First-principles data

| Compound | Case | Theory | Remark | Ligand uptake energy (negative = exothermic) [eV] |
|---|---|---|---|---|
| MnCl<sub>2</sub>(10-14) surface | reaction Mn(SCH3)* + Cl* + CH3SH(g) → Mn(SCH3)2* + HCl(g) at a top Mn atom (originally bonded to 5 Cl), 1.58 nm² cell | r2SCAN+rVV10 | not checked against measurements | 0.42 |
| alpha-AlF<sub>3</sub> (01-12), 6-fold coordinated site | reaction Al* + en(g) → Al(en)* (en = ethylenediamine) at a top Al atom (originally bonded to 6 F), 1.92 nm² cell | RPBE//r2SCAN+rVV10 | not checked against measurements | -2.27 |
| chlorinated monoclinic HfO2(-111), with 9.2 Cl per nm² | reaction Hf(CF3COO)* + Cl* + CF3COOH(g) → Hf(CF3COO)2* + HCl(g) at a top Hf atom (originally bonded to 4 O and 3 Cl), 1.31 nm² cell | RPBE//r2SCAN+rVV10 | not checked against measurements; includes the strain of a crowded layer; may include a rearrangement of the surface | -0.56 |
| ZnF<sub>2</sub>(110) surface | reaction Zn* + F* + H2O(g) → Zn(OH)* + HF(g) at a top Zn atom (originally bonded to 5 F), 1.65 nm² cell | rev-vdW-DF2//r2SCAN+rVV10 | not checked against measurements | -0.03 |